wurtzite Ga0.67Sc0.33N(0001) film sandwiched between Nb-terminated NbN(111) electrodes under short-circuit conditions, thickness = 8 cation planes, lower-concentration cation in ordered zigzag chains, misfit strain applied to the rock-salt NbN electrodes, abrupt interfaces and a single domain assumed
functional: RPBE on r2SCAN+rVV10 geometries
remark: the same calculation in HSE06 missed its lab check; the electrode is strained by up to 6.2%
electron barrier (interface that the polarization points away from): 1.08 eV
electron barrier (interface that the polarization points toward): 0.91 eV
hole barrier (interface that the polarization points away from): 2.12 eV
hole barrier (interface that the polarization points toward): 2.28 eV

wurtzite Al0.67Sc0.33N(0001) film sandwiched between Ti-terminated TiN(111) electrodes under short-circuit conditions, thickness = 12 cation planes, lower-concentration cation in ordered zigzag chains, misfit strain applied to the rock-salt TiN electrodes, abrupt interfaces and a single domain assumed
functional: PBEsol with a finer k-mesh on r2SCAN+rVV10 geometries
remark: the same calculation in HSE06 missed its lab check; the electrode is strained by up to 5.6%
electron barrier (interface that the polarization points away from): 0.50 eV
electron barrier (interface that the polarization points toward): 1.48 eV
hole barrier (interface that the polarization points away from): 2.38 eV
hole barrier (interface that the polarization points toward): 1.41 eV

short-circuited Pt(111)/wurtzite Al0.86Sc0.14N(0001)/Pt(111) capacitor, single-domain film of 8 cation layers, minority cations ordered in zigzag chains, sharp interfaces, fcc Pt electrodes strained to the film lattice
functional: PBEsol on r2SCAN+rVV10 geometries
remark: the same calculation in HSE06 missed its lab check
electron barrier (interface that the polarization points away from): 2.10 eV
electron barrier (interface that the polarization points toward): 2.31 eV
hole barrier (interface that the polarization points away from): 1.33 eV
hole barrier (interface that the polarization points toward): 1.12 eV

short-circuited Pt(111)/wurtzite Al0.67Sc0.33N(0001)/Pt(111) capacitor, 8 cation planes thick, ordered alloy with zigzag chains of the rarer cation, fcc Pt strained to fit the film, abrupt single-domain model, with Al in place of all the outermost cations at its top interface, polarized toward the top interface
functional: TASK on r2SCAN+rVV10 geometries
remark: the same calculation in HSE06 missed its lab check
electron barrier (interface that the polarization points away from): 2.22 eV
electron barrier (interface that the polarization points toward): 2.41 eV
hole barrier (interface that the polarization points away from): 1.66 eV
hole barrier (interface that the polarization points toward): 1.47 eV

wurtzite AlN(0001) film sandwiched between Al-terminated NiAl(001) electrodes under short-circuit conditions, single-domain film of 8 cation layers, abrupt interfaces, CsCl-type NiAl coherently strained to the film
functional: HSE06 band edges on the r2SCAN+rVV10 line-up
remark: this method missed its lab check; the electrode is strained by up to 6.0%
electron barrier (interface that the polarization points away from): 1.95 eV
electron barrier (interface that the polarization points toward): 2.90 eV
hole barrier (interface that the polarization points away from): 3.75 eV
hole barrier (interface that the polarization points toward): 2.79 eV

a shorted capacitor of polar (Pca21) Hf0.5Zr0.5O2 (001) between Al(111) electrodes, 8 cation planes thick, ordered alloy, fcc Al strained to fit the film, abrupt single-domain model, polarization counted from cubic fluorite
functional: LDA on r2SCAN+rVV10 geometries
remark: the same calculation in HSE06 missed its lab check; the electrode is strained by up to 6.9%
electron barrier (interface that the polarization points away from): 1.17 eV
electron barrier (interface that the polarization points toward): 1.21 eV
hole barrier (interface that the polarization points away from): 2.80 eV
hole barrier (interface that the polarization points toward): 2.76 eV

Cu(001)/P4mm-PbZr0.5Ti0.5O3(001)/Cu(001) junction in short circuit, 17 cation planes thick, ending in (Zr,Ti)O2, ordered alloy, fcc Cu strained to fit the film, abrupt single-domain model
functional: HSE06 band edges on the r2SCAN+rVV10 line-up
remark: this method missed its lab check
electron barrier (interface that the polarization points away from): 1.67 eV
electron barrier (interface that the polarization points toward): 0.59 eV
hole barrier (interface that the polarization points away from): 1.87 eV
hole barrier (interface that the polarization points toward): 2.95 eV

short-circuited Mo(110)/wurtzite Al0.67Sc0.33N(0001)/Mo(110) capacitor, 8 cation planes thick, ordered alloy with zigzag chains of the rarer cation, bcc Mo strained to fit the film, abrupt single-domain model, with 2/3 N added for each outermost cation at its top interface, polarized away from the top interface
functional: TASK on r2SCAN+rVV10 geometries
remark: the same calculation in HSE06 missed its lab check; an electrode reconstructed
electron barrier (interface that the polarization points away from): 2.22 eV
electron barrier (interface that the polarization points toward): 1.73 eV
hole barrier (interface that the polarization points away from): 1.64 eV
hole barrier (interface that the polarization points toward): 2.13 eV

polar Pca2_1 ZrO2(001) slab between the (0001) faces of two zirconium electrodes shorted together, hcp zirconium constrained to the film's in-plane cell, film 8 cationic layers thick, one domain, sharp interfaces, polarization defined against the cubic fluorite parent
functional: LDA on r2SCAN+rVV10 geometries
remark: the same calculation in HSE06 missed its lab check; the electrode is strained by up to 6.2%; an electrode reconstructed
electron barrier (interface that the polarization points away from): 0.39 eV
electron barrier (interface that the polarization points toward): 0.60 eV
hole barrier (interface that the polarization points away from): 3.37 eV
hole barrier (interface that the polarization points toward): 3.16 eV

short-circuited SrRuO3/PbTiO3/SrRuO3 (001) capacitor with a tetragonal P4mm film and SrO-terminated electrodes, 17 cation planes thick, ending in TiO2, cubic perovskite SrRuO3 strained to fit the film, abrupt single-domain model, with Al in place of all the outermost cations at its top interface, polarized toward the top interface
functional: LDA on r2SCAN+rVV10 geometries
remark: the same calculation in HSE06 missed its lab check; carriers spilled into the film in r2SCAN+rVV10, so barriers and fields reflect a pinned band edge, not the interface
electron barrier (interface that the polarization points away from): 1.62 eV
electron barrier (interface that the polarization points toward): 0.69 eV
hole barrier (interface that the polarization points away from): -0.01 eV
hole barrier (interface that the polarization points toward): 0.92 eV

V(001)/P4mm-PbTiO3(001)/V(001) junction in short circuit, 17 cation planes with PbO outermost, V in the bcc structure strained to the film's in-plane cell, sharp-interface monodomain model
functional: PBEsol on r2SCAN+rVV10 geometries
remark: the same calculation in HSE06 missed its lab check; the electrode is strained by up to 7.9%; carriers spilled into the film in r2SCAN+rVV10, so barriers and fields reflect a pinned band edge, not the interface
electron barrier (interface that the polarization points away from): 0.01 eV
electron barrier (interface that the polarization points toward): 0.04 eV
hole barrier (interface that the polarization points away from): 1.71 eV
hole barrier (interface that the polarization points toward): 1.68 eV

short-circuited capacitor of tetragonal P4mm BaTiO3(001) with Rh-terminated RhAl(001) electrodes, 16 cation planes thick, ending in TiO2 below and BaO above, CsCl-type RhAl strained to fit the film, abrupt single-domain model, polarized toward the top interface, reached by spontaneous reversal from the opposite polarity
functional: RPBE on r2SCAN+rVV10 geometries
remark: the same calculation in HSE06 missed its lab check; the electrode is strained by up to 5.7%; a band edge may be pinned at the Fermi level
electron barrier (interface that the polarization points away from): 0.25 eV
electron barrier (interface that the polarization points toward): 0.42 eV
hole barrier (interface that the polarization points away from): 1.66 eV
hole barrier (interface that the polarization points toward): 1.49 eV

polar Pca2_1 Hf0.5Zr0.5O2(111) slab between the (0001) faces of two ruthenium electrodes shorted together, ordered alloy, 6 cation layers thick, Ru (hcp) strained to the film's in-plane lattice, single down-polarized domain, abrupt interfaces, polarization zero at cubic fluorite, top interface enriched by 1/2 N per topmost cation
functional: HSE06 band edges on the r2SCAN+rVV10 line-up
remark: this method missed its lab check
electron barrier (interface that the polarization points away from): 2.54 eV
electron barrier (interface that the polarization points toward): 2.46 eV
hole barrier (interface that the polarization points away from): 3.20 eV
hole barrier (interface that the polarization points toward): 3.28 eV

WN(0001)/w-Al0.67Sc0.33N(0001)/WN(0001) junction in short circuit with W termination of both electrodes, thickness 8 cation layers, zigzag-chain ordering of the minority cation, WN in the NiAs structure strained to the film's in-plane lattice, single domain, abrupt interfaces
functional: self-consistent HSE06 on r2SCAN+rVV10 geometries
remark: the same calculation in HSE06 missed its lab check; a hybrid is unreliable in the metal
electron barrier (interface that the polarization points away from): 0.99 eV
electron barrier (interface that the polarization points toward): 1.99 eV
hole barrier (interface that the polarization points away from): 3.27 eV
hole barrier (interface that the polarization points toward): 2.27 eV

a shorted capacitor of wurtzite Al0.75Sc0.25N (0001) between C-ended TaC(111) electrodes, 8 cation planes thick, ordered alloy with zigzag chains of the rarer cation, rock-salt TaC strained to fit the film, abrupt single-domain model
functional: HSE06 band edges on the r2SCAN+rVV10 line-up
remark: this method missed its lab check
electron barrier (interface that the polarization points away from): 2.45 eV
electron barrier (interface that the polarization points toward): 3.21 eV
hole barrier (interface that the polarization points away from): 2.70 eV
hole barrier (interface that the polarization points toward): 1.94 eV

shorted capacitor of monoclinic (P21/c) HfO2 (001) between Ti-ended TiN(111) electrodes, 8 cation planes thick, clamped to the polar phase's lattice, twofold axis a along the polar phase's long axis, rock-salt TiN strained to fit the film, abrupt single-domain model
functional: PBEsol on r2SCAN+rVV10 geometries
remark: the same calculation in HSE06 missed its lab check
electron barrier (mean of both interfaces): 0.41 eV
hole barrier (mean of both interfaces): 3.58 eV

Al(001)/P4mm-PbTiO3(001)/Al(001) junction in short circuit, 17 cation planes thick, ending in PbO, fcc Al strained to fit the film, abrupt single-domain model
functional: HSE06 band edges on the r2SCAN+rVV10 line-up
remark: this method missed its lab check; sensitive to the k-mesh; a band edge is near the Fermi level in r2SCAN+rVV10, so carriers may spill into the film
electron barrier (interface that the polarization points away from): 1.00 eV
electron barrier (interface that the polarization points toward): 0.61 eV
hole barrier (interface that the polarization points away from): 1.93 eV
hole barrier (interface that the polarization points toward): 2.33 eV

polar Pca2_1 HfO2(001) slab between the (111) faces of two aluminum electrodes shorted together, thickness 8 cation planes, fcc-Al strained in plane to the ferroelectric, atomically sharp interfaces, monodomain, polarization with respect to the cubic fluorite phase
functional: PBEsol with a finer k-mesh on r2SCAN+rVV10 geometries
remark: the same calculation in HSE06 missed its lab check; the electrode is strained by up to 7.3%
electron barrier (interface that the polarization points away from): 1.54 eV
electron barrier (interface that the polarization points toward): 1.58 eV
hole barrier (interface that the polarization points away from): 2.83 eV
hole barrier (interface that the polarization points toward): 2.79 eV

a shorted capacitor of wurtzite AlN (0001) between Zr(0001) electrodes, 8 cation planes thick, hcp Zr strained to fit the film, single domain
functional: self-consistent HSE06 on r2SCAN+rVV10 geometries
remark: the same calculation in HSE06 missed its lab check; an electrode reconstructed; an interface reacted; a hybrid is unreliable in the metal
electron barrier (interface that the polarization points away from): 2.47 eV
electron barrier (interface that the polarization points toward): 3.05 eV
hole barrier (interface that the polarization points away from): 3.22 eV
hole barrier (interface that the polarization points toward): 2.64 eV

CoAl(110)/w-AlN(0001)/CoAl(110) heterostructure under short-circuit boundary conditions, single-domain film of 8 cation layers, abrupt interfaces, CsCl-type CoAl coherently strained to the film
functional: r2SCAN+rVV10
remark: the same calculation in HSE06 missed its lab check
electron barrier (interface that the polarization points away from): 2.52 eV
electron barrier (interface that the polarization points toward): 3.07 eV
hole barrier (interface that the polarization points away from): 2.42 eV
hole barrier (interface that the polarization points toward): 1.87 eV

short-circuited SrRuO3/BaTiO3/SrRuO3 (001) capacitor with a tetragonal P4mm film and RuO2-terminated electrodes, 17 cation planes thick, ending in BaO, cubic perovskite SrRuO3 strained to fit the film, abrupt single-domain model, with Pb in place of all the outermost cations at its top interface, polarized away from the top interface
functional: PBEsol on r2SCAN+rVV10 geometries
remark: the same calculation in HSE06 missed its lab check; a band edge is near the Fermi level in r2SCAN+rVV10, so carriers may spill into the film
electron barrier (interface that the polarization points away from): 0.65 eV
electron barrier (interface that the polarization points toward): 0.04 eV
hole barrier (interface that the polarization points away from): 1.15 eV
hole barrier (interface that the polarization points toward): 1.77 eV

a shorted capacitor of wurtzite Ga0.67Sc0.33N (0001) between N-ended TaN(111) electrodes, 8 cation planes thick, ordered alloy with zigzag chains of the rarer cation, rock-salt TaN strained to fit the film, abrupt single-domain model
functional: PBEsol on r2SCAN+rVV10 geometries
remark: the same calculation in HSE06 missed its lab check; the electrode is strained by up to 6.5%; an electrode reconstructed
electron barrier (interface that the polarization points away from): 1.33 eV
electron barrier (interface that the polarization points toward): 1.01 eV
hole barrier (interface that the polarization points away from): 1.69 eV
hole barrier (interface that the polarization points toward): 2.01 eV

a shorted capacitor of polar (Pca21) Hf0.5Zr0.5O2 (001) between Pt(110) electrodes, 8 cation planes thick, ordered alloy, fcc Pt strained to fit the film, abrupt single-domain model, polarization counted from cubic fluorite
functional: RPBE on r2SCAN+rVV10 geometries
remark: the same calculation in HSE06 missed its lab check; the electrode is strained by up to 5.7%; an electrode reconstructed
electron barrier (interface that the polarization points away from): 2.35 eV
electron barrier (interface that the polarization points toward): 2.81 eV
hole barrier (interface that the polarization points away from): 1.81 eV
hole barrier (interface that the polarization points toward): 1.35 eV

ferroelectric o-phase (Pca21) Hf0.5Zr0.5O2 (001) layer between two grounded Ti-terminated TiN (111) contacts, 8-cation-layer single-domain film, chemically ordered alloy, rock-salt TiN electrodes strained to match it, abrupt interfaces, polarization relative to cubic fluorite, N-enriched top interface (1/2 atom added per outermost cation), polarized toward the bottom electrode
functional: LDA on r2SCAN+rVV10 geometries
remark: the same calculation in HSE06 missed its lab check; the film became distorted at an interface
electron barrier (interface that the polarization points away from): 0.96 eV
electron barrier (interface that the polarization points toward): 0.39 eV
hole barrier (interface that the polarization points away from): 3.00 eV
hole barrier (interface that the polarization points toward): 3.57 eV

(0001)-oriented wurtzite-type AlN between Ru(0001) electrodes at zero bias, 8 cation planes thick, hcp Ru strained to fit the film, abrupt single-domain model
functional: TASK on r2SCAN+rVV10 geometries
remark: the same calculation in HSE06 missed its lab check; sensitive to the k-mesh
electron barrier (interface that the polarization points away from): 3.88 eV
electron barrier (interface that the polarization points toward): 4.01 eV
hole barrier (interface that the polarization points away from): 2.13 eV
hole barrier (interface that the polarization points toward): 2.00 eV

wurtzite ZnO(0001) film sandwiched between O-terminated RuO2(101) electrodes under short-circuit conditions, 8 cation planes thick, rutile RuO2 strained to fit the film, abrupt single-domain model
functional: PBEsol with a finer k-mesh on r2SCAN+rVV10 geometries
remark: the same calculation in HSE06 missed its lab check; carriers spilled into the film in r2SCAN+rVV10, so barriers and fields reflect a pinned band edge, not the interface
electron barrier (interface that the polarization points away from): 0.48 eV
electron barrier (interface that the polarization points toward): -0.60 eV
hole barrier (interface that the polarization points away from): 0.24 eV
hole barrier (interface that the polarization points toward): 1.31 eV

wurtzite GaN(0001) film sandwiched between C-terminated TiC(111) electrodes under short-circuit conditions, film: 8 cation layers, single domain, electrodes: rock-salt TiC strained to film
functional: LDA on r2SCAN+rVV10 geometries
remark: the same calculation in HSE06 missed its lab check; an interface reacted; a band edge is near the Fermi level in r2SCAN+rVV10, so carriers may spill into the film; in GaN, electron barriers came out too high and hole barriers too low
electron barrier (interface that the polarization points away from): 0.16 eV
electron barrier (interface that the polarization points toward): 1.66 eV
hole barrier (interface that the polarization points away from): 1.77 eV
hole barrier (interface that the polarization points toward): 0.27 eV

Ir(001)/P4mm-BaTiO3(001)/Ir(001) junction in short circuit, 17 cation planes thick, ending in BaO, fcc Ir strained to fit the film, abrupt single-domain model
functional: RPBE on r2SCAN+rVV10 geometries
remark: the same calculation in HSE06 missed its lab check; carriers spilled into the film in r2SCAN+rVV10, so barriers and fields reflect a pinned band edge, not the interface
electron barrier (interface that the polarization points away from): -0.28 eV
electron barrier (interface that the polarization points toward): 0.64 eV
hole barrier (interface that the polarization points away from): 2.21 eV
hole barrier (interface that the polarization points toward): 1.28 eV

Cr(001)/P4mm-BaTiO3(001)/Cr(001) junction in short circuit, 16 cation planes thick, ending in TiO2 below and BaO above, bcc Cr strained to fit the film, single domain, polarized away from the top interface, reached by spontaneous reversal from the opposite polarity
functional: RPBE on r2SCAN+rVV10 geometries
remark: the same calculation in HSE06 missed its lab check; carriers spilled into the film in r2SCAN+rVV10, so barriers and fields reflect a pinned band edge, not the interface
electron barrier (interface that the polarization points away from): -0.50 eV
electron barrier (interface that the polarization points toward): 0.02 eV
hole barrier (interface that the polarization points away from): 2.41 eV
hole barrier (interface that the polarization points toward): 1.90 eV

short-circuited SrRuO3/KNbO3/SrRuO3 (001) capacitor with a tetragonal P4mm film and SrO-terminated electrodes, single-domain NbO2-terminated slab, 17 cation layers thick, cubic perovskite SrRuO3 constrained to the slab's in-plane lattice, abrupt contacts
functional: LDA on r2SCAN+rVV10 geometries
remark: the same calculation in HSE06 missed its lab check; carriers spilled into the film in r2SCAN+rVV10, so barriers and fields reflect a pinned band edge, not the interface
electron barrier (interface that the polarization points away from): 0.02 eV
electron barrier (interface that the polarization points toward): -0.50 eV
hole barrier (interface that the polarization points away from): 1.50 eV
hole barrier (interface that the polarization points toward): 2.02 eV

RuAl(110)/w-AlN(0001)/RuAl(110) heterostructure under short-circuit boundary conditions, single-domain film of 8 cation layers, abrupt interfaces, CsCl-type RuAl coherently strained to the film
functional: TASK on r2SCAN+rVV10 geometries
remark: the same calculation in HSE06 missed its lab check; the electrode is strained by up to 6.2%; an electrode reconstructed
electron barrier (interface that the polarization points away from): 3.42 eV
electron barrier (interface that the polarization points toward): 3.84 eV
hole barrier (interface that the polarization points away from): 2.59 eV
hole barrier (interface that the polarization points toward): 2.18 eV

a shorted capacitor of polar (Pca21) ZrO2 (001) between Hf-ended HfN(111) electrodes, 8 cation planes thick, rock-salt HfN strained to fit the film, abrupt single-domain model, polarization counted from cubic fluorite
functional: r2SCAN+rVV10
remark: the same calculation in HSE06 missed its lab check; a band edge is near the Fermi level in r2SCAN+rVV10, so carriers may spill into the film
electron barrier (interface that the polarization points away from): 0.91 eV
electron barrier (interface that the polarization points toward): 0.17 eV
hole barrier (interface that the polarization points away from): 3.52 eV
hole barrier (interface that the polarization points toward): 4.25 eV